* bare (111)-oriented rhodium surface, surface Rh atom (bonded to 9 Rh, and to N of the adsorbate; 0.1 Å above the adsorbate-free surface's top heavy atom; one of 2 alike) beside the adsorbed product of the step SiMe3* → SiMe2* + Me* (earlier: SiMe3(NMe2) dissociates at its bond to NMe2), adsorbed at an areal density of 1.01/nm²: r²SCAN ΔSCF on r²SCAN+rVV10 geometries (remark: its lab check passed, but had no case like this; the product may have lower forms) core-level Rh 3d5/2 binding energy (from the Fermi level, calibrated to one measured line) 307.14 eV, core-level Rh 3d5/2 binding-energy shift (relative to the substrate's own line) -0.08 eV, initial-state part of the Rh 3d5/2 shift (relative to the substrate's own line) -0.26 eV, final-state (screening) part of the Rh 3d5/2 shift (relative to the substrate's own line) 0.18 eV